Formula & Space group & Functional & Formation enthalpy [eV/atom] \\
\hline
Ni6PdPt & #225 & r2SCAN meta-GGA & -0.03 \\
Nb2MoO6 & #14 & r2SCAN meta-GGA & -2.56 \\
La3CuO5 & #14 & r2SCAN meta-GGA & -3.16 \\
CaSc5V3 & P21/c & r2SCAN meta-GGA & 0.08 \\